Task: estimate the HSE12 result for CaZn2Al in R-3m.
Answer: computed E_g 0.00 eV

Q: What does DFT-HSE06 give for PbHgSSe in P63mc (at a pressure of 1 GPa)?
A: The computed E_g is 1.14 eV.

Q: What does DFT-HSE06 give for KTlSeS in Ima2?
A: The computed E_g is 2.11 eV.

Task: estimate the DFT-r2SCAN result for HfPd6Zn in P4/mmm (+1.5% biaxial strain in the (001) plane, other dimensions held).
Answer: computed E_g 0.00 eV